Simulation summary

Formula & Symmetry & Case & Functional & Remark & Isotropic part of the ¹³⁹La hyperfine tensor [MHz] & ¹³⁹La dipolar hyperfine term A_dip (A∥ = A_iso + 2A_dip) [MHz] \\
\hline
hexagonal La2O3 & P-3m1 & Co on La's site, charge 0, spin 2, about Cs symmetry, nucleus: La with 7 O at 2.36 to 2.73 Å, 3.96 Å from the atom with the most spin, mean of 2 alike & HSE & hardly checked against measurements for such a metal; the isotropic part lacks core polarization & 4.76 & 0.93 \\